Calculations on Ti grain-boundary diffusion in the Σ = 11 (113)[1-10] symmetric tilt GB of FCC Cu with RPBE (remark: the same calculation in r2SCAN missed its lab check) yield a migration energy of the Ti–vacancy pair on Cu sites along [1-10] of 0.54 eV and a migration energy of the Ti–vacancy pair on Cu sites along [33-2] of 0.90 eV.